Calculated properties

splitting of surface-bound HCHO into surface-bound CH2 and one oxygen adatom on the nickel/silicon-terminated (010) face of NiSi (b the shortest axis, c the longest) | harmonic transition-state theory on optB88-vdW//rev-vdW-DF2 (remark: the same calculation in rev-vdW-DF2 missed its lab check on barriers) | log10 of the forward rate constant in s⁻¹ (200 °C) -0.2 | log10 of the forward rate constant in s⁻¹ (300 °C) 2.1 | log10 of the forward rate constant in s⁻¹ (400 °C) 3.7 | log10 of the backward rate constant in s⁻¹ (300 °C, per site at unit coverages) -7.4 | log10 of the reaction probability per collision from the gas (300 °C) 0.0
surface reaction H2O(ads) + Cl(ads) → HCl(ads) + OH(ads) on Co/Si-terminated CoSi2(110) | harmonic transition-state theory on r2SCAN+rVV10//rev-vdW-DF2 (remark: the same calculation in rev-vdW-DF2 missed its lab check on barriers) | log10 of the forward rate constant in s⁻¹ (200 °C, per site at unit coverages) 7.9 | log10 of the forward rate constant in s⁻¹ (300 °C, per site at unit coverages) 8.5 | log10 of the forward rate constant in s⁻¹ (400 °C, per site at unit coverages) 9.0 | log10 of the backward rate constant in s⁻¹ (300 °C, per site at unit coverages) 11.1